Computed values

## Ge4 S3 Se1 [No. 2], interstitial nickel atom, ordered alloy
r2SCAN+rVV10 results
Bader charge of the Ni atom in charge state +1: 0.28 e
Bader charge of the Ni atom in charge state 0: 0.15 e
Bader charge of the Ni atom in charge state -2: 0.05 e